DFT (PBEsol) run on YLuO3 (P3m1, no. 156) finished: static dielectric constant = 20
DFT (PBEsol) run on B2 CdCa (Pm-3m, no. 221) finished: elastic constant C44 = 32.75 GPa, Drude plasma energy (mean over directions) = 6.148 eV, resistivity times mean free path, ρλ (mean over directions) = 10.66 10⁻¹⁶ Ω m², Poisson's ratio (Hill average) = 0.258, longitudinal speed of sound in a polycrystal = 3.665 km/s, transverse speed of sound in a polycrystal = 2.093 km/s